DFT results

| Formula | Space group | System | Functional | Result |
|---|---|---|---|---|
| Li$_2$HgSiTe$_4$ | I-42m, No. 121 | - | DFT-HSE06 | calculated minimum vertical gap between the valence and conduction bands 1.61 eV; calculated E$_g$^SOC 1.33 eV; mass per unit volume 5.14 g/cm3; energy above the convex hull of competing phases 5 meV atom⁻¹ |
| ordered ZnSn$_{0.5}$Si$_{0.5}$N$_2$ | Pmn2$_1$, No. 31 | - | DFT-HSE06 | HSE06 lattice thermal conductivity in the a direction at room temperature from the phonon BTE 41.99 W/mK; BTE-calculated LTC along the b axis at room temperature using HSE06 34.55 W/mK; phonon thermal conductivity along c at room temperature from Boltzmann transport calculations with the HSE06 hybrid functional 43.20 W/mK; mean free path above which phonons carry half of the heat at room temperature (Boltzmann transport, HSE06) 398.6 nm; orientation-averaged phonon thermal conductivity at room temperature excluding phonon-isotope scattering (BTE with the HSE06 hybrid functional) 43.34 W/mK; 4ph share of the total scattering rate of heat-carrying phonons at room temperature (HSE06 phonon BTE) 3.6 % |
| ZnAlPS | R3m | - | Boltzmann equation in r2SCAN+rVV10 | proportion of κ$_L$ due to wave-like phonon tunnelling at room temperature (Boltzmann equation, r2SCAN) 0.44 %; lattice thermal conductivity anisotropy ratio κ$_{max}$/κ$_{min}$ at room temperature (BTE, r2SCAN) 1.16; lattice thermal conductivity along the least conductive direction at room temperature (BTE, r2SCAN) 20.72 W/mK; r2SCAN BTE mode-averaged phonon linewidth normalized by frequency at room temperature 0.83 %; directionally averaged lattice thermal conductivity κ$_L$ at room temperature from the r2SCAN phonon BTE 22.94 W/mK |
| CuAlTeSe | Cc | - | r2SCAN+rVV10 | mass per unit volume 5.12 g/cm3; energy above the convex hull of competing phases 15 meV atom⁻¹; E$_{coh}$ 3.82 eV/atom |
| Cu2ZnGeTe4 | Pmn21 | (010) surface | DFT-r2SCAN | ionization potential 4.64 eV |
| MgHgTe2 | R3m | - | perturbation theory (r2SCAN) | electronic relative permittivity ε$_{el}$ provided to AMSET 8.4 |
| Ca3GdTe4 | R-3m | (01-15) surface | DFT-r2SCAN | work function 2.60 eV |
| Al$_2$C$_4$As$_2$N$_2$H$_{16}$S$_7$ | C2/c, No. 15 | - | DFT-HSE06 | calculated minimum vertical gap between the valence and conduction bands 3.80 eV |
| SrCa$_2$P$_2$ (strontium calcium phosphide) | P-3m1, No. 164 | - | DFT-HSE06 | calculated band gap 2.33 eV |
| Ti$_3$MoGa$_2$ intermetallic | P-3m1, No. 164 | (11-20) facet | DFT-PBEsol | surface energy σ 2.27 J/m² |
| Mg$_2$GaSbN$_4$ | Pmn2$_1$, No. 31 | - | an optimally tuned hybrid with spin-orbit coupling | calculated band gap 2.99 eV |
| TaMn$_2$Pd$_9$ intermetallic | P4/mmm, No. 123 | - | DFT-r2SCAN | E$_{form}$ -0.43 eV/atom |
| La$_2$ZnO$_4$ (lanthanum zinc oxide) | Cmce, No. 64 | - | r2SCAN+rVV10 | mean atomic volume 13.9 Å3/atom |
| ordered Zr$_{0.75}$Ti$_{0.25}$N | Cmmm, No. 65 | - | DFT-r2SCAN | shear modulus 163 GPa; modulus of elasticity 406 GPa |
| Sc$_4$Bi$_3$Te (scandium bismuth telluride) | Cmmm, No. 65 | - | the Boltzmann equation for a metal (on r2SCAN's electron-phonon coupling, with PBEsol's spin-orbit correction) | r2SCAN electron mean free path at room temperature, including any spin-orbit correction 9.8 nm; ρ$_{ph}$(300 K) from r2SCAN with any SOC correction 27.03 μΩ·cm; 300 K resistivity of 8-nm-wide square nanowires from r2SCAN, corrected for spin-orbit interaction where applicable 43.2 μΩ·cm; Drude momentum relaxation time of electrons at room temperature in r2SCAN, with any spin-orbit coupling correction included 17.5 fs; maximum-to-minimum directional resistivity ratio 1.05; phonon-limited resistivity along the most conductive direction at room temperature 26.19 μΩ·cm |
| Mn$_3$Co$_4$Ge (manganese cobalt germanide) | I4/mmm, No. 139 | (1 1 4) facet | DFT-r2SCAN | work function 4.43 eV |